{"compound": "CsBeBr3", "space_group": "C2/m", "method": "r2SCAN+rVV10 shifted to the HSE06 gap", "direct optical absorption onset E_onset at 1 μm⁻¹ [eV]": 6.31, "calculated excess of the optical onset over the energy gap [eV]": 0.15, "direct optical absorption onset E_onset at 10 μm⁻¹ [eV]": 6.76, "α at 589 nm (direct transitions only) [per μm]": 0.00, "limiting efficiency of a 0.5-micrometre-thick solar cell based on the direct absorption spectrum [%]": 0.0}
{"compound": "Sr2Ge3O8", "space_group": "C2/m", "method": "r2SCAN shifted to the HSE06 gap", "direct optical absorption onset E_onset at 1 μm⁻¹ [eV]": 5.08, "calculated excess of the optical onset over the energy gap [eV]": 0.41, "direct optical absorption onset E_onset at 10 μm⁻¹ [eV]": 6.08, "α at 589 nm (direct transitions only) [per μm]": 0.00, "limiting efficiency of a 0.5-micrometre-thick solar cell based on the direct absorption spectrum [%]": 0.0}